DFT results

Formula  Space group  Theory  Result
Bi2CdTe2Se2  C2  DFT (r2SCAN)  energy of formation -0.28 eV/atom
CaRbH2F  P4/mmm  DFT (LDA)  hole mass (harmonic mean over directions) 0.769 m_e